rev-vdW-DF2 gives an anti-aligned HfSe₂ bilayer with a lateral offset midway between those of AbC AcB and AbC BaC stacking (sites lettered from the bottom, anions in capitals, in an applied vertical field D/ε0, positive upward, atoms held fixed) (remark: not checked against measurements) a relative energy ΔE at 2 V/nm (reference: AbC AcB stacking) of 14.07 meV per unit cell.
rev-vdW-DF2 predicts that an anti-aligned SnSe₂ bilayer with a lateral offset midway between those of AbC AcB and AbC BaC stacking (sites lettered from the bottom, anions in capitals, in an applied vertical field D/ε0, positive upward, atoms held fixed) (remark: not checked against measurements) has a relative energy ΔE at 2 V/nm (reference: AbC AcB stacking) of 26.25 meV per unit cell.
r²SCAN+rVV10 gives an anti-aligned PtSe₂ bilayer with a lateral offset midway between those of AbC AcB and AbC BaC stacking (sites lettered from the bottom, anions in capitals, in an applied vertical field D/ε0, positive upward, atoms held fixed) (remark: not checked against measurements) a relative energy ΔE at 2 V/nm (reference: AbC AcB stacking) of 26.05 meV per unit cell.